{"formula": "monoclinic ZrO2", "sg": "P2_1/c", "case": "Ti-on-Zr substitution complexed with a Hf-on-Zr substitution (TiZr–HfZr), charge -1, spin 1/2, about C1 symmetry, nucleus: Ti with 7 O at 2.03 to 2.34 Å, part of the defect and with the most spin", "xc": "r2SCAN on HSE06 geometries", "remark": "transition-metal guests' couplings missed their lab check; the orbital term is left out, and may be large; in a test radical the isotropic part was over 25% off the all-electron value", "⁴⁷Ti anisotropic hyperfine coupling b (A∥ = a + 2b) [MHz]": 15.4}
{"formula": "zircon-type HfSiO4", "case": "Ti-on-Hf substitution complexed with a P-on-Si substitution (TiHf–PSi), charge -2, spin 1/2, about C1 symmetry, nucleus: Ti with 7 O at 2.05 to 2.55 Å, part of the defect and with the most spin", "xc": "HSE06", "remark": "transition-metal guests' couplings missed their lab check; the orbital term is left out, and may be large", "⁴⁷Ti anisotropic hyperfine coupling b (A∥ = a + 2b) [MHz]": 18.4}
{"formula": "ferroelectric orthorhombic HfO2", "case": "Ti-on-Hf substitution complexed with a F-on-O substitution (TiHf–FO), charge -1, spin 1, on the O site with 3 Hf at a mean 2.10 Å, about C1 symmetry, nucleus: Ti with 6 O at 2.16 to 2.39 Å and 1 F at 2.20 Å, part of the defect and with the most spin", "xc": "PBEsol on HSE06 geometries", "remark": "transition-metal guests' couplings missed their lab check; the electron may be partly the host's own; the orbital term is left out, and may be large", "⁴⁷Ti anisotropic hyperfine coupling b (A∥ = a + 2b) [MHz]": -2.40}
{"formula": "diamond-cubic Ge", "sg": "Fd-3m", "case": "interstitial Ti, at the measured lattice, charge +1, spin 3/2, about Td symmetry, nucleus: Ti with 10 Ge at 2.57 to 2.88 Å, part of the defect and with the most spin", "xc": "HSE06", "remark": "transition-metal guests' couplings missed their lab check; the orbital term is left out, and may be large", "⁴⁷Ti anisotropic hyperfine coupling b (A∥ = a + 2b) [MHz]": 0.00}
{"formula": "wurtzite AlN", "case": "Ti-on-Al substitution (TiAl), charge 0, spin 1/2, about Cs symmetry, nucleus: Ti with 4 N at 1.96 to 2.06 Å, part of the defect and with the most spin", "xc": "HSE06", "remark": "transition-metal guests' couplings missed their lab check; the orbital term is left out, and may be large", "⁴⁷Ti anisotropic hyperfine coupling b (A∥ = a + 2b) [MHz]": 16.1}
{"formula": "periclase (MgO)", "case": "Ti-on-Mg substitution complexed with a Sc-on-Mg substitution (TiMg–ScMg), charge +1, spin 1, about C2v symmetry, nucleus: Ti with 6 O at 2.13 to 2.16 Å, part of the defect and with the most spin", "xc": "r2SCAN on HSE06 geometries", "remark": "transition-metal guests' couplings missed their lab check; the orbital term is left out, and may be large; in a test radical the isotropic part was over 25% off the all-electron value", "⁴⁷Ti anisotropic hyperfine coupling b (A∥ = a + 2b) [MHz]": -5.30}
{"formula": "4H-SiC", "sg": "P63mc", "case": "Ti on Si's site next to interstitial F, 4H polytype, charge 0, spin 1/2, on the quasi-cubic site of Si, about Cs symmetry, nucleus: Ti with 1 F at 1.87 Å, 4 C at 1.99 to 2.20 Å and 3 Si at 2.53 to 2.58 Å, part of the defect and with the most spin", "xc": "PBEsol on HSE06 geometries", "remark": "transition-metal guests' couplings missed their lab check; this charge is never the stable one; the orbital term is left out, and may be large", "⁴⁷Ti anisotropic hyperfine coupling b (A∥ = a + 2b) [MHz]": 7.38}
{"formula": "HfZrO4", "sg": "Pc", "case": "Y-on-Zr substitution complexed with a Ti-on-Hf substitution (YZr–TiHf), polar orthorhombic phase, Hf and Zr in alternate (001) planes, charge 0, spin 1/2, about C1 symmetry, nucleus: Ti with 7 O at 1.93 to 2.29 Å, part of the defect, 2.03 Å from the atom with the most spin", "xc": "HSE06", "remark": "transition-metal guests' couplings missed their lab check; a lower, rearranged state exists; the orbital term is left out, and may be large", "⁴⁷Ti anisotropic hyperfine coupling b (A∥ = a + 2b) [MHz]": -0.32}